First-principles data

- Si–Si scission by aqueous HF/H3O⁺ in SiF3-SiH3 (Si cluster model), extra explicit H2O: 3, etchant: 1 mol/L, preassociated, mechanism: associative: ωB97M-V/C-PCM//B3LYP-D4 (remark: this method missed its lab check) Gibbs energy of the reactant complex relative to the separated reactants (25 °C) 37.5 kJ/mol, Gibbs energy of the first transition state relative to the separated reactants (Si-F forms and H transfer, 25 °C) 51.3 kJ/mol, Gibbs energy of the intermediate relative to the separated reactants (adduct, 25 °C) 66.6 kJ/mol, Gibbs energy of the second transition state relative to the separated reactants (Si-Si breaks and H transfer, 25 °C) 163.9 kJ/mol, Gibbs energy of the product complex relative to the separated reactants (25 °C) -68.4 kJ/mol
- aqueous cleavage of the Ge-Ge bond of GeH(GeH3)2-GeH3 (a cluster model of germanium) by acid hydrolysis with H3O⁺, extra explicit H2O: 3, etchant: 1 mol/L, mechanism: dissociative: PBE0-D3(BJ)/SMD//B3LYP-D4 (remark: this method missed its lab check) Gibbs energy of the reactant complex relative to the separated reactants (25 °C) 27.1 kJ/mol, Gibbs energy of the first transition state relative to the separated reactants (Ge-Ge breaks and H transfer, 25 °C) 187.3 kJ/mol, Gibbs energy of the intermediate relative to the separated reactants (with the bond broken and nothing in its place, 25 °C) 143.2 kJ/mol, Gibbs energy of the product complex relative to the separated reactants (25 °C) 61.3 kJ/mol
- aqueous cleavage of the Si-Sb bond of SiF3-SbH2 (a cluster model of antimony-doped silicon) by F⁻, 3 additional explicit water molecules, 1 M etchant, associative mechanism: ωB97M-V/C-PCM//B3LYP-D4 (remark: this method missed its lab check) Gibbs energy of the reactant complex relative to the separated reactants (25 °C) 36.4 kJ/mol, Gibbs energy of the first intermediate relative to the separated reactants (adduct, 25 °C) -27.1 kJ/mol, Gibbs energy of the second transition state relative to the separated reactants (Si-O forms, 25 °C) -14.0 kJ/mol, Gibbs energy of the second intermediate relative to the separated reactants (adduct, 25 °C) -23.2 kJ/mol, Gibbs energy of the third transition state relative to the separated reactants (Si-Sb breaks, 25 °C) -2.4 kJ/mol, Gibbs energy of the third intermediate relative to the separated reactants (with the bond broken and a new group on the center, 25 °C) -27.6 kJ/mol
- the aqueous cleavage of the Si-Ge bond of SiH-Ge at a corner of a ten-atom cage cut from silicon and capped with H, as on a (111) face, with Si elsewhere (a cluster model of SiGe) by F⁻, 3 further explicit waters, etchant at 1 mol/L, associative path: r²SCAN-D4/SMD//B3LYP-D4 (remark: this method missed its lab check) Gibbs energy of the reactant complex relative to the separated reactants (25 °C) 30.4 kJ/mol, Gibbs energy of the first transition state relative to the separated reactants (Si-F forms, 25 °C) 53.6 kJ/mol, Gibbs energy of the first intermediate relative to the separated reactants (adduct, 25 °C) 43.3 kJ/mol, Gibbs energy of the second intermediate relative to the separated reactants (with the bond broken and a new group on the center, 25 °C) 69.5 kJ/mol, Gibbs energy of the third intermediate relative to the separated reactants (with the bond broken and a new group on the center, 25 °C) 83.0 kJ/mol, Gibbs energy of the fourth transition state relative to the separated reactants (H transfer, 25 °C) 88.6 kJ/mol
- aqueous-phase scission of the indium–oxygen bond in In(OH)F(H2O)-OIn(OH)2(H2O) (a molecular model for In2O3) by HCl, pathway with the new ligand coordinating to the metal first, 3 additional explicit waters, preformed etchant complex at 1 mol/L: ωB97M-V/C-PCM//B3LYP-D4 (remark: this method missed its lab check; includes the metal's uptake of water; the metal may hold too few waters; forms with a further bridge, which can be much lower, were left out) Gibbs energy of the reactant complex relative to the separated reactants (25 °C) -138.1 kJ/mol, Gibbs energy of the first transition state relative to the separated reactants (In-Cl forms, 25 °C) -119.7 kJ/mol, Gibbs energy of the intermediate relative to the separated reactants (with the bond whole and a new group other than water on the metal, 25 °C) -166.5 kJ/mol, Gibbs energy of the second transition state relative to the separated reactants (In-O breaks, 25 °C) -122.4 kJ/mol, Gibbs energy of the product complex relative to the separated reactants (25 °C) -142.3 kJ/mol
- the aqueous cleavage of the Si-Si bond of SiH(OH)-SiH2 in the ring SiH(OH)(SiH2)5 (a cluster model of amorphous silicon) by water, 3 further explicit waters, in pure water, direct path with no adduct: r²SCAN-D4/SMD//B3LYP-D4 (remark: this method missed its lab check) Gibbs energy of the reactant complex relative to the separated reactants (25 °C) 8.0 kJ/mol, Gibbs energy of the first transition state relative to the separated reactants (Si-O forms, Si-Si breaks and H transfer, 25 °C) 87.7 kJ/mol, Gibbs energy of the intermediate relative to the separated reactants (with the bond broken and a new group on the center, 25 °C) 69.7 kJ/mol, Gibbs energy of the second transition state relative to the separated reactants (2 H transfers, 25 °C) 62.2 kJ/mol, Gibbs energy of the product complex relative to the separated reactants (25 °C) -68.7 kJ/mol
- aqueous-phase attack of the H2PO4⁻ ion that cleaves the Si–N bond of Si(OH)3-NHSi(OH)3 (a cluster representing silicon nitride), 3 additional explicit water molecules, 1 M etchant, associative mechanism: PBE0-D3(BJ)/SMD//B3LYP-D4 (remark: this method missed its lab check) Gibbs energy of the reactant complex relative to the separated reactants (25 °C) -19.2 kJ/mol, Gibbs energy of the first transition state relative to the separated reactants (Si-O forms, 25 °C) 41.7 kJ/mol, Gibbs energy of the intermediate relative to the separated reactants (adduct, 25 °C) -3.8 kJ/mol, Gibbs energy of the second transition state relative to the separated reactants (Si-N breaks, 25 °C) 4.8 kJ/mol, Gibbs energy of the product complex relative to the separated reactants (25 °C) -51.8 kJ/mol
- reaction of OH⁻(aq) with the low-k SiOCH model cluster Si(CH3)F2-OSiH3 that cleaves the Si–O bond, 3 additional explicit water molecules, 1 M etchant, associative mechanism: DLPNO-CCSD(T)/CBS//B3LYP-D4 plus ωB97M-V/SMD solvation (remark: this method missed its lab check) Gibbs energy of the reactant complex relative to the separated reactants (25 °C) 39.3 kJ/mol, Gibbs energy of the first transition state relative to the separated reactants (Si-O forms and H transfer, 25 °C) 46.2 kJ/mol, Gibbs energy of the intermediate relative to the separated reactants (adduct, 25 °C) -24.9 kJ/mol, Gibbs energy of the second transition state relative to the separated reactants (Si-O breaks, 25 °C) 25.0 kJ/mol, Gibbs energy of the product complex relative to the separated reactants (25 °C) -15.1 kJ/mol
- the aqueous cleavage of the Si-O bond of Si(CH3)2(OH)-OSiH3 (a cluster model of a low-k organosilicate) by F⁻ with NH4⁺, 3 further explicit waters, etchant at 1 mol/L, its parts already together, associative path: ωB97M-V/C-PCM//B3LYP-D4 (remark: this method missed its lab check) Gibbs energy of the reactant complex relative to the separated reactants (25 °C) 22.1 kJ/mol, Gibbs energy of the first transition state relative to the separated reactants (Si-F forms, 25 °C) 63.2 kJ/mol, Gibbs energy of the intermediate relative to the separated reactants (adduct, 25 °C) 55.9 kJ/mol, Gibbs energy of the second transition state relative to the separated reactants (Si-O breaks, 25 °C) 71.3 kJ/mol, Gibbs energy of the product complex relative to the separated reactants (25 °C) 35.1 kJ/mol
- aqueous-phase scission of the silicon–nitrogen bond in SiF3-NHCH3 (a molecular model for SiCN) by HF, 3 additional explicit water molecules, 1 M etchant, associative mechanism: r²SCAN-D4/SMD//B3LYP-D4 (remark: this method missed its lab check) Gibbs energy of the reactant complex relative to the separated reactants (25 °C) 24.4 kJ/mol, Gibbs energy of the first transition state relative to the separated reactants (Si-F forms and 2 H transfers, 25 °C) 25.2 kJ/mol, Gibbs energy of the first intermediate relative to the separated reactants (adduct, 25 °C) -8.9 kJ/mol, Gibbs energy of the second intermediate relative to the separated reactants (adduct, 25 °C) -66.2 kJ/mol, Gibbs energy of the third transition state relative to the separated reactants (Si-O forms, 25 °C) -51.8 kJ/mol, Gibbs energy of the third intermediate relative to the separated reactants (adduct, 25 °C) -89.9 kJ/mol
- the aqueous oxidation of the Si-H bond of SiH(NH2)2-H (a cluster model of hydrogen-rich nitride or polysilazane) by peracetic acid, 3 further explicit waters, etchant at 1 mol/L, multistep oxidation: LC-ωPBE-D3(BJ)/SMD//B3LYP-D4 (remark: this method missed its lab check) Gibbs energy of the reactant complex relative to the separated reactants (25 °C) 25.0 kJ/mol, Gibbs energy of the intermediate relative to the separated reactants (adduct, 25 °C) -23.0 kJ/mol, Gibbs energy of the second transition state relative to the separated reactants (H-O forms, Si-H breaks and O-O breaks, 25 °C) 52.8 kJ/mol, Gibbs energy of the product complex relative to the separated reactants (25 °C) -512.4 kJ/mol
- reaction of HF2⁻(aq) with the low-k SiOCH model cluster Si(OH)3-CH3 that cleaves the Si–C bond, no added explicit waters, c(etchant) = 1 mol dm⁻³, via an associative pathway: ωB97M-V/SMD//B3LYP-D4 (remark: this method missed its lab check; with so few waters the separated reactants lie too high, so the etchant seems too reactive) Gibbs energy of the reactant complex relative to the separated reactants (25 °C) -5.4 kJ/mol, Gibbs energy of the first transition state relative to the separated reactants (Si-F forms, 25 °C) 52.1 kJ/mol, Gibbs energy of the intermediate relative to the separated reactants (adduct, 25 °C) 27.0 kJ/mol, Gibbs energy of the second transition state relative to the separated reactants (Si-C breaks and H transfer, 25 °C) 135.9 kJ/mol, Gibbs energy of the product complex relative to the separated reactants (25 °C) -114.3 kJ/mol
- aqueous cleavage of the Si-O bond of Si(OH)2F-OH by HF2⁻ with NH4⁺, extra explicit H2O: 3, etchant: 1 mol/L, preassociated, mechanism: associative: PBE0-D3(BJ)/SMD//B3LYP-D4 (remark: this method missed its lab check) Gibbs energy of the reactant complex relative to the separated reactants (25 °C) -2.7 kJ/mol, Gibbs energy of the first transition state relative to the separated reactants (Si-F forms and H transfer, 25 °C) 32.7 kJ/mol, Gibbs energy of the first intermediate relative to the separated reactants (adduct, 25 °C) 7.5 kJ/mol, Gibbs energy of the second intermediate relative to the separated reactants (adduct, 25 °C) 19.3 kJ/mol, Gibbs energy of the third transition state relative to the separated reactants (Si-O breaks, 25 °C) 30.5 kJ/mol, Gibbs energy of the product complex relative to the separated reactants (25 °C) -9.4 kJ/mol
- Si-Si bond-breaking attack of NH2O⁻(aq) on the SiF3-SiH3 cluster model of silicon, 3 additional explicit water molecules, 1 M etchant, associative mechanism: DLPNO-CCSD(T)/CBS//B3LYP-D4 plus ωB97M-V/SMD solvation (remark: this method missed its lab check) Gibbs energy of the reactant complex relative to the separated reactants (25 °C) 40.9 kJ/mol, Gibbs energy of the first intermediate relative to the separated reactants (adduct, 25 °C) -37.1 kJ/mol, Gibbs energy of the second transition state relative to the separated reactants (Si-O forms and H transfer, 25 °C) -8.9 kJ/mol, Gibbs energy of the second intermediate relative to the separated reactants (adduct, 25 °C) -55.1 kJ/mol, Gibbs energy of the third transition state relative to the separated reactants (Si-N breaks, 25 °C) -39.4 kJ/mol, Gibbs energy of the third intermediate relative to the separated reactants (adduct, 25 °C) -76.1 kJ/mol
- Si–O bond scission in aqueous SiH2(GeH3)-OH, a molecular model of SiGe, by H2O with the aid of H3PO4, 3 additional explicit water molecules, 1 M etchant, associative mechanism: ωB97M-V/SMD//B3LYP-D4 (remark: this method missed its lab check) Gibbs energy of the reactant complex relative to the separated reactants (25 °C) 19.6 kJ/mol, Gibbs energy of the intermediate relative to the separated reactants (adduct, 25 °C) 59.1 kJ/mol, Gibbs energy of the product complex relative to the separated reactants (25 °C) 18.4 kJ/mol
- the aqueous cleavage of the Ge-Ge bond of GeH2(OH)-GeH3 (a cluster model of germanium) by HF with H3O⁺, 3 further explicit waters, etchant at 1 mol/L, its parts already together, direct path with no adduct: r²SCAN-D4/SMD//B3LYP-D4 (remark: this method missed its lab check) Gibbs energy of the reactant complex relative to the separated reactants (25 °C) 16.9 kJ/mol, Gibbs energy of the transition state relative to the separated reactants (Ge-F forms, Ge-Ge breaks and 3 H transfers, 25 °C) 148.8 kJ/mol, Gibbs energy of the product complex relative to the separated reactants (25 °C) 3.5 kJ/mol
- aqueous-phase rupture of the Si–N linkage in Si(CH3)2(NH2)-NHSiH3, a cluster mimicking SiCN, by a pair of HF molecules, extra explicit H2O: 3, etchant: 1 mol/L, preassociated, mechanism: associative: LC-ωPBE-D3(BJ)/SMD//B3LYP-D4 (remark: this method missed its lab check) Gibbs energy of the reactant complex relative to the separated reactants (25 °C) -23.8 kJ/mol, Gibbs energy of the first transition state relative to the separated reactants (Si-F forms and H transfer, 25 °C) 11.3 kJ/mol, Gibbs energy of the first intermediate relative to the separated reactants (adduct, 25 °C) -28.2 kJ/mol, Gibbs energy of the second transition state relative to the separated reactants (2 H transfers, 25 °C) -10.9 kJ/mol, Gibbs energy of the second intermediate relative to the separated reactants (adduct, 25 °C) -38.7 kJ/mol, Gibbs energy of the third transition state relative to the separated reactants (Si-N breaks, 25 °C) -11.2 kJ/mol
- silicon nitride wet-etch step in which H2O cleaves the Si-N bond of the model cluster SiF3-NHSi(NH2)3 in aqueous solution, 3 additional explicit water molecules, pure water, associative mechanism: PBE0-D3(BJ)/SMD//B3LYP-D4 (remark: this method missed its lab check) Gibbs energy of the reactant complex relative to the separated reactants (25 °C) 5.9 kJ/mol, Gibbs energy of the first intermediate relative to the separated reactants (adduct, 25 °C) 2.6 kJ/mol, Gibbs energy of the second intermediate relative to the separated reactants (adduct, 25 °C) -39.6 kJ/mol, Gibbs energy of the third transition state relative to the separated reactants (H transfer, 25 °C) 5.9 kJ/mol, Gibbs energy of the third intermediate relative to the separated reactants (adduct, 25 °C) -20.5 kJ/mol, Gibbs energy of the fourth transition state relative to the separated reactants (Si-N breaks and H transfer, 25 °C) -8.0 kJ/mol
- aqueous-phase scission of the silicon–oxygen bond in Si(OSiH3)2(OCH3)-OSiH3 (a molecular model for SiO2) by H3PO4, 3 additional explicit water molecules, 1 M etchant, associative mechanism: LC-ωPBE-D3(BJ)/SMD//B3LYP-D4 (remark: this method missed its lab check) Gibbs energy of the reactant complex relative to the separated reactants (25 °C) 22.1 kJ/mol, Gibbs energy of the first transition state relative to the separated reactants (Si-O forms, 25 °C) 58.9 kJ/mol, Gibbs energy of the first intermediate relative to the separated reactants (adduct, 25 °C) 50.3 kJ/mol, Gibbs energy of the second transition state relative to the separated reactants (H transfer, 25 °C) 67.3 kJ/mol, Gibbs energy of the second intermediate relative to the separated reactants (adduct, 25 °C) 65.5 kJ/mol, Gibbs energy of the third intermediate relative to the separated reactants (adduct, 25 °C) 69.8 kJ/mol
- acid hydrolysis of the Si–Cl bond in Si(SiH3)3–Cl (a cluster model of halogen-etched silicon) by H3O⁺ in aqueous solution, 2 additional explicit water molecules, 1 M etchant, associative mechanism: ωB97M-V/C-PCM//B3LYP-D4 (remark: this method missed its lab check; probably too high, as the hydronium must stay beside the bond) Gibbs energy of the reactant complex relative to the separated reactants (25 °C) 38.9 kJ/mol, Gibbs energy of the intermediate relative to the separated reactants (adduct, 25 °C) 83.9 kJ/mol, Gibbs energy of the product complex relative to the separated reactants (25 °C) 82.3 kJ/mol
- Ge–O rupture in Ge(GeH3)(OH)2–OGeH3 by OH⁻ in aqueous medium (cluster model, native GeOx), 3 additional explicit water molecules, 1 M etchant, associative mechanism: r²SCAN-D4/SMD//B3LYP-D4 (remark: this method missed its lab check) Gibbs energy of the reactant complex relative to the separated reactants (25 °C) 2.1 kJ/mol, Gibbs energy of the first transition state relative to the separated reactants (Ge-O forms, 25 °C) 27.2 kJ/mol, Gibbs energy of the intermediate relative to the separated reactants (adduct, 25 °C) 9.3 kJ/mol, Gibbs energy of the second transition state relative to the separated reactants (Ge-O breaks, 25 °C) 24.0 kJ/mol, Gibbs energy of the product complex relative to the separated reactants (25 °C) 0.1 kJ/mol
- aqueous-phase scission of the zirconium–oxygen bond in Zr(OH)F2-OZr(OH)3 (a molecular model for ZrO2) by the F⁻ ion, pathway with the entering group first bound to the metal, at 1 M etchant with 3 more explicit waters: r²SCAN-D4/SMD//B3LYP-D4 (remark: this method missed its lab check; includes the metal's uptake of water; the metal may hold too few waters; forms with a further bridge, which can be much lower, were left out) Gibbs energy of the reactant complex relative to the separated reactants (25 °C) -68.6 kJ/mol, Gibbs energy of the first transition state relative to the separated reactants (Zr-F forms and H transfer, 25 °C) -50.6 kJ/mol, Gibbs energy of the first intermediate relative to the separated reactants (with the bond whole and a new group other than water on the metal, 25 °C) -116.2 kJ/mol, Gibbs energy of the second transition state relative to the separated reactants (H transfer, 25 °C) -77.7 kJ/mol, Gibbs energy of the second intermediate relative to the separated reactants (with the bond whole and a new group other than water on the metal, 25 °C) -128.6 kJ/mol, Gibbs energy of the third transition state relative to the separated reactants (Zr-O breaks, 25 °C) -68.9 kJ/mol
- the aqueous cleavage of the Si-O bond of Si(OSiH3)F2-OSiH3 (a cluster model of SiO2) by acid hydrolysis with H3O⁺, 6 further explicit waters, etchant at 1 mol/L, associative path: ωB97M-V/SMD//B3LYP-D4 (remark: this method missed its lab check; probably too high, as the hydronium must stay beside the bond) Gibbs energy of the reactant complex relative to the separated reactants (25 °C) 31.1 kJ/mol, Gibbs energy of the first transition state relative to the separated reactants (Si-O forms, 25 °C) 55.5 kJ/mol, Gibbs energy of the first intermediate relative to the separated reactants (adduct, 25 °C) 42.5 kJ/mol, Gibbs energy of the second transition state relative to the separated reactants (H transfer, 25 °C) 47.7 kJ/mol, Gibbs energy of the second intermediate relative to the separated reactants (adduct, 25 °C) 45.4 kJ/mol, Gibbs energy of the third transition state relative to the separated reactants (H transfer, 25 °C) 56.1 kJ/mol
- attack of OH⁻ on SiF3-OGa(OH)2(H2O) (a cluster representing gallium silicate) that breaks the Si–O bond in water, 3 additional explicit water molecules, 1 M etchant, associative mechanism: ωB97M-V/C-PCM//B3LYP-D4 (remark: this method missed its lab check; includes the metal's uptake of water; the metal may hold too few waters; forms with a further bridge, which can be much lower, were left out) Gibbs energy of the reactant complex relative to the separated reactants (25 °C) -82.1 kJ/mol, Gibbs energy of the first transition state relative to the separated reactants (Si-O forms, 25 °C) -73.9 kJ/mol, Gibbs energy of the first intermediate relative to the separated reactants (adduct, 25 °C) -76.0 kJ/mol, Gibbs energy of the second transition state relative to the separated reactants (H transfer, 25 °C) -71.5 kJ/mol, Gibbs energy of the second intermediate relative to the separated reactants (adduct, 25 °C) -83.8 kJ/mol, Gibbs energy of the third transition state relative to the separated reactants (H transfer, 25 °C) -81.7 kJ/mol
- aqueous cleavage of the Ge-Ge bond of Ge(OGeH3)2(GeH3)-GeH3 (a cluster model of germanium under its native oxide) by F⁻, extra explicit H2O: 3, etchant: 1 mol/L, pathway: direct, no adduct: LC-ωPBE-D3(BJ)/SMD//B3LYP-D4 (remark: this method missed its lab check) Gibbs energy of the reactant complex relative to the separated reactants (25 °C) 39.1 kJ/mol, Gibbs energy of the first intermediate relative to the separated reactants (with the bond broken and a new group on the center, 25 °C) 124.1 kJ/mol, Gibbs energy of the second intermediate relative to the separated reactants (with the bond broken and a new group on the center, 25 °C) 135.8 kJ/mol, Gibbs energy of the third transition state relative to the separated reactants (H transfer, 25 °C) 136.5 kJ/mol, Gibbs energy of the product complex relative to the separated reactants (25 °C) 35.9 kJ/mol
- Si-Si cleavage reaction between F⁻(aq) and the SiH(SiH3)2-SiH3 cluster model of silicon, 4 additional explicit water molecules, 1 M etchant, associative mechanism: ωB97M-V/SMD//B3LYP-D4 (remark: this method missed its lab check) Gibbs energy of the reactant complex relative to the separated reactants (25 °C) 24.0 kJ/mol, Gibbs energy of the first transition state relative to the separated reactants (Si-F forms, 25 °C) 57.8 kJ/mol, Gibbs energy of the first intermediate relative to the separated reactants (adduct, 25 °C) 51.3 kJ/mol, Gibbs energy of the second intermediate relative to the separated reactants (with the bond broken and a new group on the center, 25 °C) 98.9 kJ/mol, Gibbs energy of the third intermediate relative to the separated reactants (with the bond broken and a new group on the center, 25 °C) 103.6 kJ/mol, Gibbs energy of the fourth transition state relative to the separated reactants (H transfer, 25 °C) 105.6 kJ/mol
- aqueous Si-C bond cleavage of SiF3-CH=CH2 by OH⁻ (cluster model of an as-deposited or plasma-treated low-k film), 3 additional explicit water molecules, 1 M etchant, associative mechanism: LC-ωPBE-D3(BJ)/SMD//B3LYP-D4 (remark: this method missed its lab check) Gibbs energy of the reactant complex relative to the separated reactants (25 °C) 35.5 kJ/mol, Gibbs energy of the first intermediate relative to the separated reactants (adduct, 25 °C) -57.4 kJ/mol, Gibbs energy of the second transition state relative to the separated reactants (Si-O forms, 25 °C) -14.1 kJ/mol, Gibbs energy of the second intermediate relative to the separated reactants (adduct, 25 °C) -15.5 kJ/mol, Gibbs energy of the third transition state relative to the separated reactants (Si-C breaks and H transfer, 25 °C) 72.6 kJ/mol, Gibbs energy of the product complex relative to the separated reactants (25 °C) -149.0 kJ/mol
- OH⁻-induced Ge-H bond rupture in the Ge(SiH3)3-H cluster of SiGe, with N(CH3)4⁺, in water, with 3 extra waters treated explicitly, 1 mol L⁻¹ preassembled etchant, direct pathway involving no adduct: PBE0-D3(BJ)/SMD//B3LYP-D4 (remark: this method missed its lab check) Gibbs energy of the reactant complex relative to the separated reactants (25 °C) 29.0 kJ/mol, Gibbs energy of the intermediate relative to the separated reactants (with the bond broken and a new group on the center, 25 °C) 112.1 kJ/mol, Gibbs energy of the product complex relative to the separated reactants (25 °C) 26.6 kJ/mol
- HF2⁻-mediated Sc–O bond cleavage in the Sc(OH)2(H2O)-OSi(OH)3 cluster model of scandium silicate in aqueous solution, pathway with the entering group first bound to the metal, at 1 M etchant with 3 more explicit waters: ωB97M-V/SMD//B3LYP-D4 (remark: this method missed its lab check; includes the metal's uptake of water; the metal may hold too few waters; forms with a further bridge, which can be much lower, were left out) Gibbs energy of the reactant complex relative to the separated reactants (25 °C) -69.1 kJ/mol, Gibbs energy of the first transition state relative to the separated reactants (Sc-F forms, 25 °C) -48.4 kJ/mol, Gibbs energy of the first intermediate relative to the separated reactants (with the bond whole and a new group other than water on the metal, 25 °C) -95.6 kJ/mol, Gibbs energy of the second transition state relative to the separated reactants (Sc-F forms, 25 °C) -61.9 kJ/mol, Gibbs energy of the second intermediate relative to the separated reactants (with the bond whole and a new group other than water on the metal, 25 °C) -116.0 kJ/mol, Gibbs energy of the third transition state relative to the separated reactants (2 H transfers, 25 °C) -87.4 kJ/mol
- aqueous cleavage of the Si-O bond of Si(OH)3-OPO(OH)2 (a cluster model of phosphosilicate glass) by HF2⁻ with NH4⁺, extra explicit H2O: 3, etchant: 1 mol/L, preassociated, mechanism: associative: LC-ωPBE-D3(BJ)/SMD//B3LYP-D4 (remark: this method missed its lab check) Gibbs energy of the reactant complex relative to the separated reactants (25 °C) -24.9 kJ/mol, Gibbs energy of the first transition state relative to the separated reactants (Si-F forms and 2 H transfers, 25 °C) 11.0 kJ/mol, Gibbs energy of the intermediate relative to the separated reactants (adduct, 25 °C) -26.1 kJ/mol, Gibbs energy of the second transition state relative to the separated reactants (Si-O breaks and H transfer, 25 °C) -14.9 kJ/mol, Gibbs energy of the product complex relative to the separated reactants (25 °C) -33.8 kJ/mol
- the aqueous cleavage of the Ge-O bond of Ge(OH)3-OGe(OH)3 (a cluster model of GeO2) by acid hydrolysis with H3O⁺, no further explicit waters, etchant at 1 mol/L, associative path: ωB97M-V/C-PCM//B3LYP-D4 (remark: this method missed its lab check; with so few waters the separated reactants lie too high, so the etchant seems too reactive) Gibbs energy of the reactant complex relative to the separated reactants (25 °C) -22.1 kJ/mol, Gibbs energy of the first transition state relative to the separated reactants (Ge-O forms and H transfer, 25 °C) 25.4 kJ/mol, Gibbs energy of the intermediate relative to the separated reactants (adduct, 25 °C) -16.9 kJ/mol, Gibbs energy of the second transition state relative to the separated reactants (Ge-O breaks, 25 °C) 19.5 kJ/mol, Gibbs energy of the product complex relative to the separated reactants (25 °C) 15.0 kJ/mol
- OH⁻-mediated Ti–O bond cleavage in the TiF3-OSi(OH)3 cluster model of titanium silicate in aqueous solution, 1 M etchant, +3 explicit H2O, hydrolytic cleavage: PBE0-D3(BJ)/SMD//B3LYP-D4 (remark: this method missed its lab check; includes the metal's uptake of water; the metal may hold too few waters; forms with a further bridge, which can be much lower, were left out) Gibbs energy of the reactant complex relative to the separated reactants (25 °C) -92.3 kJ/mol, Gibbs energy of the transition state relative to the separated reactants (Ti-O breaks, 25 °C) -68.1 kJ/mol, Gibbs energy of the product complex relative to the separated reactants (25 °C) -85.5 kJ/mol